Simulation summary

DFT-PBEsol predicts that the (110) facet of low-cristobalite aluminum phosphate (5.1-Å-thick slab) has an ionization energy of 8.46 eV.